Calculated properties

Calculations on FePtNi [C2, monoclinic] with vdW-DF-cx (remark: doubtful: it includes the strain energy of another functional's geometry) yield a formation energy per atom of -0.14 eV/atom.
Calculations on substitutional Cu on the Ag site (site 2 of 3) in Ni2AgIn [P-6m2, hexagonal] (1 out of 9) with DFT-HSE06 yield a mean density of states in a window of roughly ±0.4 eV centred on E_F of 0.467 states/eV per atom.